First-principles data

rVV10 run on C7H5Cl2NO2 [P-1] finished: directionally averaged hole effective mass (harmonic mean) = 4.017 m_0, shear modulus (VRH average) = 5.37 GPa, aggregate Young's modulus Y (VRH) = 14.26 GPa, polycrystalline Poisson's ratio ν (Hill average) = 0.329
DFT (PBEsol) run on rhombohedral MgCd₂Hg₂S₅ [R3m], at a pressure of 2 GPa finished: directionally averaged hole effective mass (harmonic mean) = 0.195 m_0